crystal	symmetry	theory	result
HfMnLaO5	P1, no. 1	r2SCAN+U	net magnetic moment μ 0.00 μB/atom
FeScC	P42/mmc, no. 131	DFT (r2SCAN)	E_f -0.29 eV atom⁻¹